Computed values

| formula | symmetry | system | theory | result |
|---|---|---|---|---|
| Mo3Pd13 | Amm2 | V_Mo^× (next to 1 Mo and 11 Pd), 32-site supercell | MS1 | D(E) averaged from about 0.4 eV below to about 0.4 eV above EF 0.960 states/eV per atom |
| La2STe2 | Cmc21 | - | DFT (PBEsol) | mean atomic volume 32.0 A^3/atom |